DFT results

## bare WC(0001) with an outermost W layer, tetrakis(ethylmethylamido)hafnium adsorbed, cell footprint 0.88 nm²
r2SCAN+rVV10 results
remark: a lower, reacted state exists; crowded by its periodic images
Δμ per cell on adsorption (positive for positive end outward): 1.05 e Å
work function change upon adsorption: -2.16 eV
adsorption-energy ZPE correction: -0.01 eV
harmonic adsorption entropy at 250 °C and 1 bar: -314 J/(mol K)

## Cu2O(100) with 5.6 bridging OH per nm² (a model of copper's native oxide), reaction Si(nPr)(OMe)3 → Si(nPr)(OMe)2* + OMe* (with one of the surface's OH pulled off it and onto the Si in the product's settled form, so that the unit has no bond to the surface; Si(nPr)(OMe)3 = trimethoxy(propyl)silane), 1.43 nm² cell
r2SCAN+rVV10 results
remark: this method missed its lab check on barriers; a lower path may exist
E$_{a}$ from the adsorbed state: 1.05 eV
E$_{TS}$ relative to the separated reactants: -0.08 eV

## bare TiN(100) slab, reaction Mo(cht)(CO)3 → C10H7MoO3* + H* (by C-H scission, on the surface's metal atoms; Mo(cht)(CO)3 = tricarbonyl(cycloheptatriene)molybdenum) at a full inhibitor layer of 3-hexyne (bound by hexyne → C6H9* + ½ H2; 2.8 per nm²), less one molecule per cell,, cell footprint 1.78 nm²
r2SCAN+rVV10 results
remark: not checked against measurements; other bonds change too
ΔE$_{rxn}$ (separated reactants → adsorbed products): -0.08 eV

## a-HfO$_{2}$ (6.7 OH/nm²), reaction O-H* + Hf(NEtMe)4 → O-Hf(NEtMe)3* + HNEtMe (Hf(NEtMe)4 = tetrakis(ethylmethylamido)hafnium) at a full inhibitor layer of ethanol (bound by EtOH + OH* → C2H5O* + H2O; 5.9 per nm²), less one molecule per cell,, 10 Pa gas pressure, 1.19 nm² cell
transition-state theory on rev-vdW-DF2//r2SCAN+rVV10 results
remark: not checked against measurements; crowded by its periodic images; one patch of a glass that a learned potential made; with estimated vibrations
log10 k$_{fwd}$ (k$_{fwd}$ in s⁻¹, adsorbed reactant) at 250 °C: -14.1

## OH-terminated wz-CoO(0001), 5.7 bridge-bonded OH per nm², a model for cobalt's native oxide, reaction O-H* + HfCp(NMe2)3 → O-Hf(C5H5)(NMe2)2* + HNMe2 (HfCp(NMe2)3 = (cyclopentadienyl)tris(dimethylamido)hafnium), 10 Pa gas pressure, 1.40 nm² cell
transition-state theory on r2SCAN+rVV10 results
remark: this method missed its lab check on sticking probabilities; an upper limit; includes a rearrangement of the surface; no saddle was found
log10 of the site-normalised net rate (s⁻¹) at 150 °C, parallel reactions not considered: 4.1
log10 of the site-normalised net rate (s⁻¹) at 250 °C, parallel reactions not considered: 4.1
log10 of the site-normalised net rate (s⁻¹) at 350 °C, parallel reactions not considered: 4.0
log10 of the site-normalised net rate (s⁻¹) at 450 °C, parallel reactions not considered: 4.0

## bare Mo(110), reaction [C4H9S]* + Si(NCO)4 → NCO* + [C4H9S]Si(NCO)3 at a full inhibitor layer of butanethiol (bound by BuSH → C4H9S* + ½ H2; 5.9 per nm²), 1.54 nm² cell
optB88-vdW//r2SCAN+rVV10 results
remark: not checked against measurements
ΔE$_{rxn}$ (separated reactants → adsorbed products): 1.26 eV
reaction energy to the fully separated products, referenced to the separated reactants: 2.31 eV

## a-Al$_{2}$O$_{3}$ (7.2 OH/nm²), reaction C8H11O2Si* + H* → C6H6 + C2H6O2Si* at a full inhibitor layer of trimethoxy(phenyl)silane (bound by SiPh(OMe)3 + H* → SiC8H11O2* + CH4O; 1.8 per nm²), cell footprint 1.11 nm²
transition-state theory on r2SCAN+rVV10 results
remark: this method missed its lab check on layers' densities and losses; one patch of a glass that a learned potential made; the slab has a lower form; with estimated vibrations
log10 of the site-normalised net rate (s⁻¹) at 150 °C, parallel reactions not considered: -4.6
log10 of the site-normalised net rate (s⁻¹) at 250 °C, parallel reactions not considered: -1.3
log10 of the site-normalised net rate (s⁻¹) at 350 °C, parallel reactions not considered: 0.9
log10 of the site-normalised net rate (s⁻¹) at 450 °C, parallel reactions not considered: 2.6

## clean W(110) surface, reaction Hf(NMe2)4 → C8H23HfN4* + H* (by C-H scission; Hf(NMe2)4 = tetrakis(dimethylamido)hafnium) at a full inhibitor layer of octylphosphonic acid (bound by OctPO3H2 → PC8H18O3* + ½ H2; 5.4 per nm²), less one molecule per cell,, 10 Pa gas pressure, 1.48 nm² cell
transition-state theory on optB88-vdW//r2SCAN+rVV10 results
remark: not checked against measurements; from a constrained structure, not a true saddle; the inhibitors move aside, over an unknown barrier; the reference layer relaxed to a lower form; with estimated vibrations
log10 k$_{fwd}$ (k$_{fwd}$ in s⁻¹, adsorbed reactant) at 250 °C: -55.2

## clean Cu(111) surface, reaction [C4H9S]* + RuCpEt(CO)2 → Et* + [C4H9S]Ru(C5H5)(CO)2 (RuCpEt(CO)2 = dicarbonyl(cyclopentadienyl)(ethyl)ruthenium) at a full inhibitor layer of butanethiol (bound by BuSH → C4H9S* + ½ H2; 6.1 per nm²), cell footprint 1.48 nm²
rev-vdW-DF2//r2SCAN+rVV10 results
remark: not checked against measurements; a surface atom is drawn up, over an unknown barrier; an inhibitor lifts off the surface, over an unknown barrier; from a constrained structure, not a true saddle
E$_{TS}$ relative to the separated reactants: 4.63 eV
E$_{a}$ from the adsorbed state: 4.98 eV

## amorphous MoO$_{3}$ with 4.1 OH/nm² (model of the native oxide on Mo), tricarbonyl(trimethylenemethane)ruthenium adsorbed on a full inhibitor layer of ethanol (bound by EtOH + OH* → C2H5O* + H2O; 3.4 per nm²), less one molecule per cell,, cell footprint 1.46 nm²
r2SCAN+rVV10 results
remark: one patch of a glass that a learned potential made
shortest distance from the molecule's H to the surface's O: 2.41 Å
height of the precursor Ru atom above the topmost heavy atom of the undisturbed layer: -0.2 Å
net Bader charge of the adsorbed molecule: 0.01 e

## bare Ru(0001), reaction HfCp2Me2 → C12H15Hf* + H* (by C-H scission; HfCp2Me2 = bis(cyclopentadienyl)dimethylhafnium) at a full inhibitor layer of 3-hexyne (bound by hexyne → C6H9* + ½ H2; 3.2 per nm²), 1.57 nm² cell
r2SCAN+rVV10 results
remark: not checked against measurements; the inhibitors move aside, over an unknown barrier
E$_{TS}$ relative to the separated reactants: 2.12 eV
E$_{a}$ from the adsorbed state: 2.80 eV
E$_{TS}$(inhibited) − E$_{TS}$(uninhibited), each at its best site: 3.51 eV
ΔE$_{rxn}$ (separated reactants → adsorbed products): 1.16 eV

## hydroxylated wz-ZnO(0001) slab with a bridging OH surface density of 5.6 nm⁻², reaction [C4H9S]* + Ru(EtCp)2 → EtCp* + [C4H9S]Ru(EtCp) (Ru(EtCp)2 = bis(ethylcyclopentadienyl)ruthenium) at a full inhibitor layer of butanethiol (bound by BuSH + OH* → C4H9S* + H2O; 5.5 per nm²), 10 Pa gas pressure, 1.44 nm² cell
transition-state theory on r2SCAN+rVV10 results
remark: not checked against measurements; from a constrained structure, not a true saddle; the final products' energy is unknown; the polar slab has an unscreened field; with estimated vibrations
log10 of the site-normalised net rate (s⁻¹) at 150 °C, parallel reactions not considered: -97.0
log10 of the site-normalised net rate (s⁻¹) at 250 °C, parallel reactions not considered: -78.6
log10 of the site-normalised net rate (s⁻¹) at 350 °C, parallel reactions not considered: -66.1

## NH$_{2}$/H-terminated Si(100)-(2×1) (one of each per dimer, all NH$_{2}$ on the same side of the dimer row), reaction MoOCl4 → MoCl4* + O*, cell footprint 1.18 nm²
rev-vdW-DF2//r2SCAN+rVV10 results
remark: r2SCAN+rVV10 missed its lab check on barriers; an electron probably moves on adsorption
E$_{a}$ from the adsorbed state: 0.96 eV

## OH/H-terminated Si$_{0.5}$Ge$_{0.5}$(100) (Si-OH and Ge-H on every dimer, alternating from side to side along the row), reaction Ge-H* + Ru(EtCp)2 → Ge-Ru(EtCp)* + EtCpH (Ru(EtCp)2 = bis(ethylcyclopentadienyl)ruthenium) at a full inhibitor layer of (dimethylamino)trimethylsilane (bound by SiMe3(NMe2) + H* → SiC3H9* + C2H7N; 3.3 per nm²), cell footprint 1.22 nm²
ωB97M-V//r2SCAN+rVV10 results
remark: not checked against measurements; a structure isn't fully relaxed; from a constrained structure, not a true saddle; one random arrangement of the alloy
E$_{TS}$ relative to the separated reactants: 6.02 eV
E$_{a}$ from the adsorbed state: 6.67 eV

## a-SiO$_{2}$ (4.1 OH/nm²), reaction O-H* + GaCl3 → O-GaCl2* + HCl at a full inhibitor layer of (dimethylamino)trimethylsilane (bound by SiMe3(NMe2) + H* → SiC3H9* + C2H7N; 2.8 per nm²), less one molecule per cell,, cell footprint 1.45 nm²
HSE06-D3(BJ)//r2SCAN+rVV10 results
remark: not checked against measurements; one patch of a glass that a learned potential made; the slab has a lower form
E$_{TS}$ relative to the separated reactants: -0.17 eV
E$_{a}$ from the adsorbed state: 0.94 eV
E$_{TS}$(inhibited) − E$_{TS}$(uninhibited), each at its best site: 0.29 eV
ΔE$_{rxn}$ (separated reactants → adsorbed products): -0.58 eV
reaction energy to the fully separated products, referenced to the separated reactants: -0.12 eV

## amorphous Si3N4 with 4.3 NH2 and 4.3 NH per nm², carrying the product of N-H* + Ru(acac)2(CO)2 → N-Ru(acac)(CO)2* + Hacac, reaction Ru(acac)(CO)2* + H2 → RuH(CO)2* + Hacac, cell footprint 2.33 nm²
r2SCAN+rVV10 results
remark: one patch of a glass that a learned potential made; the precursor's own reaction is doubtful; the slab has a lower form
Bader charge of the reacting Ru atom at the transition state: 1.17 e

## germanium (100) surface, 2×1 dimer reconstruction, with one hydrogen atom on each dimer atom, reaction Ge-H* + PH2(tBu) → Ge-PH(tBu)* + H2 (PH2(tBu) = (tert-butyl)phosphine), 10 Pa gas pressure, 1.28 nm² cell
transition-state theory on rev-vdW-DF2//r2SCAN+rVV10 results
remark: this method missed its lab check on sticking probabilities; with estimated vibrations
log10 of the site-normalised net rate (s⁻¹) at 150 °C, parallel reactions not considered: -16.8
log10 of the site-normalised net rate (s⁻¹) at 250 °C, parallel reactions not considered: -13.7
log10 of the site-normalised net rate (s⁻¹) at 350 °C, parallel reactions not considered: -11.5
log10 of the site-normalised net rate (s⁻¹) at 450 °C, parallel reactions not considered: -9.9

## disordered RuO2 layer on Ru(0001), with 3.8 OH per nm² (a model of ruthenium's native oxide), reaction Ti(NMe2)4 → Ti(NMe2)3* + NMe2* (Ti(NMe2)4 = tetrakis(dimethylamido)titanium), 1.57 nm² cell
rev-vdW-DF2//r2SCAN+rVV10 results
remark: r2SCAN+rVV10 missed its lab check on barriers; its electronic state is in doubt; one patch of a glass that a learned potential made; other bonds change too
E$_{TS}$ relative to the separated reactants: -1.09 eV

## disordered RuO$_{2}$ layer on Ru(0001) with 3.8 OH per nm² (a model of ruthenium's native oxide) versus amorphous SiO$_{2}$ with 4.1 OH per nm², initial uptake of tetrakis(dimethylamido)titanium with no inhibitor, P$_{prec}$ = 10 Pa
transition-state theory on rev-vdW-DF2//r2SCAN+rVV10 (no better than guessing on published processes) results
remark: this method missed its lab check on sticking probabilities; first steps on ideal surfaces, not a film's selectivity; one patch of a glass that a learned potential made; the slab has a lower form; this approach missed its lab check on selectivity; uptake on SiO2 may be too high; uptake on oxidised Ru may be too high
log10(rate on oxidised Ru / rate on SiO$_{2}$) at 150 °C: 0.0
log10(rate on oxidised Ru / rate on SiO$_{2}$) at 250 °C: 0.4
log10(rate on oxidised Ru / rate on SiO$_{2}$) at 350 °C: 1.8

## amorphous WO3 with 4.1 OH per nm² (a model of tungsten's native oxide), reaction O-H* + Ru(EtCp)2 → O-Ru(EtCp)* + EtCpH (Ru(EtCp)2 = bis(ethylcyclopentadienyl)ruthenium) at a full inhibitor layer of 3-hexyne (bound by hexyne + H* → C6H11*; 2.7 per nm²), less one molecule per cell,, 1.46 nm² cell, gas at 10 Pa
transition-state theory on optB88-vdW//r2SCAN+rVV10 results
remark: not checked against measurements; from a constrained structure, not a true saddle; one patch of a glass that a learned potential made; the separated products may be too high; with estimated vibrations
log10 of the site-normalised net rate (s⁻¹) at 150 °C, parallel reactions not considered: -11.8
log10 of the site-normalised net rate (s⁻¹) at 250 °C, parallel reactions not considered: -9.5
log10 of the site-normalised net rate (s⁻¹) at 350 °C, parallel reactions not considered: -8.2

## bare TiC(100) slab, reaction Ru(dmbd)(CO)3 → C9H9O3Ru* + H* (by C-H scission; Ru(dmbd)(CO)3 = tricarbonyl(2,3-dimethylbutadiene)ruthenium), cell footprint 1.21 nm²
rev-vdW-DF2//r2SCAN+rVV10 results
remark: not checked against measurements
reaction energy from the separated reactants to the adsorbed products, with the surface annealed: -0.84 eV

## hydroxylated hexagonal La2O3(0001), with 10.0 OH per nm², MoO2Cl2 adsorbed, 1.20 nm² cell
HSE06-D3(BJ)//r2SCAN+rVV10 results
remark: not checked against measurements; includes a surface proton's move; the slab has a lower form; the surface has many forms, and lower ones may exist
adsorption energy for molecular (undissociated) adsorption, negative if favourable: -3.30 eV

## clean Co(0001) surface, reaction Co(CO)3(NO) → Co(CO)3* + NO*, 10 Pa gas pressure, 0.84 nm² cell
transition-state theory on r2SCAN+rVV10 results
remark: this method missed its lab check on sticking probabilities; the product can fall back, so it assumes a further step that takes 1 s; with estimated vibrations
log10 of the site-normalised net rate (s⁻¹) at 150 °C, parallel reactions not considered: 1.8
log10 of the site-normalised net rate (s⁻¹) at 250 °C, parallel reactions not considered: 1.5
log10 of the site-normalised net rate (s⁻¹) at 350 °C, parallel reactions not considered: 1.3
log10 of the site-normalised net rate (s⁻¹) at 450 °C, parallel reactions not considered: 1.2

## clean Pt(111) surface, HfCl4 adsorbed on a full inhibitor layer of pyridine (bound by pyridine → C5H4N* + ½ H2; 4.2 per nm²), cell footprint 1.67 nm²
optB88-vdW//r2SCAN+rVV10 results
remark: not checked against measurements
adsorption energy for molecular (undissociated) adsorption, negative if favourable: -0.61 eV